1. gas-phase protolysis Rh(EtCp)(chd) + CH3OH → Rh(CH3O)(chd) + EtCpH, EtCpH: 1-ethylcyclopentadiene, chd: 1,3-cyclohexadiene: r2SCAN-D4//ωB97X-D3(BJ) (remark: the same calculation in ωB97M-V missed its lab check on activation energies; the saddle lies below the separated products) activation enthalpy ΔH‡ at 298 K for the singlet pathway from isolated reactants 101.7 kJ/mol